According to r2SCAN meta-GGA, In₃Cu₈Zr [R3m, No. 160] has an imaginary part of the interband dielectric function at 3 eV of 16 and an imaginary part of the interband dielectric function at 5 eV of 7.3. According to r2SCAN+rVV10, BiY₂S [R3̄m, No. 166] has an imaginary part of the interband dielectric function at 3 eV of 12 and an imaginary part of the interband dielectric function at 5 eV of 7.8. At the r2SCAN meta-GGA level, CuTi₂Si₄ [Cmcm, No. 63] shows an imaginary part of the interband dielectric function at 0.5 eV of 49, an imaginary part of the interband dielectric function at 0.75 eV of 48, an imaginary part of the interband dielectric function at 1 eV of 30, an imaginary part of the interband dielectric function at 1.25 eV of 27, an imaginary part of the interband dielectric function at 1.5 eV of 27 and an imaginary part of the interband dielectric function at 2 eV of 24. At the r2SCAN meta-GGA level, SnZnAu₄Sc₂ [R3̄m, No. 166] shows an imaginary part of the interband dielectric function at 0.5 eV of 70, an imaginary part of the interband dielectric function at 0.75 eV of 53, an imaginary part of the interband dielectric function at 1 eV of 44, an imaginary part of the interband dielectric function at 1.25 eV of 35, an imaginary part of the interband dielectric function at 1.5 eV of 28 and an imaginary part of the interband dielectric function at 2 eV of 16. According to r2SCAN meta-GGA, GaCu₂Pd₅ [Pbam, No. 55] has an imaginary part of the interband dielectric function at 3 eV of 11 and an imaginary part of the interband dielectric function at 5 eV of 5.5. According to r2SCAN meta-GGA, CaAu2Zn2Ga [P-3m1] has an imaginary part of the interband dielectric function at 3 eV of 9.4 and an imaginary part of the interband dielectric function at 5 eV of 4.9. At the r2SCAN meta-GGA level, Rh₃Zr₂Y [P4/mmm, No. 123] shows an imaginary part of the interband dielectric function at 3 eV of 12 and an imaginary part of the interband dielectric function at 5 eV of 12. According to r2SCAN meta-GGA, Zn₂Cu₃ [R3̄m, No. 166] has an imaginary part of the interband dielectric function at 3 eV of 9.6 and an imaginary part of the interband dielectric function at 5 eV of 5.5. According to r2SCAN+rVV10, GdLa₃O [Pm3̄m, No. 221] has an imaginary part of the interband dielectric function at 0.5 eV of 83, an imaginary part of the interband dielectric function at 0.75 eV of 62, an imaginary part of the interband dielectric function at 1 eV of 46, an imaginary part of the interband dielectric function at 1.25 eV of 37, an imaginary part of the interband dielectric function at 1.5 eV of 29 and an imaginary part of the interband dielectric function at 2 eV of 16. At the r2SCAN meta-GGA level, CaIr6Ge3Si [P-6m2] shows an imaginary part of the interband dielectric function at 0.5 eV of 49, an imaginary part of the interband dielectric function at 0.75 eV of 26, an imaginary part of the interband dielectric function at 1 eV of 26, an imaginary part of the interband dielectric function at 1.25 eV of 30, an imaginary part of the interband dielectric function at 1.5 eV of 25 and an imaginary part of the interband dielectric function at 2 eV of 19. According to r2SCAN meta-GGA, ZrCo4Rh [F-43m] has an imaginary part of the interband dielectric function at 3 eV of 19 and an imaginary part of the interband dielectric function at 5 eV of 8.3. According to r2SCAN meta-GGA, Zn₅AgCu [P4/mmm, No. 123] has an imaginary part of the interband dielectric function at 3 eV of 11 and an imaginary part of the interband dielectric function at 5 eV of 3.2.